{"formula": "tetragonal YPaO4", "sg": "P4/mmm, No. 123", "xc": "r²SCAN", "volume [Å³/atom]": 12.8}
{"formula": "monoclinic NaSi2O4(OH)", "sg": "Cc, No. 9", "xc": "r²SCAN", "net moment [μB/atom]": 0.00}
{"formula": "PbHg2Cl6", "sg": "P-31m", "xc": "r2SCAN+rVV10", "net moment [μB/atom]": 0.00}
{"formula": "trirutile iron tellurate", "xc": "r2SCAN+U", "density [g/cm³]": 5.72}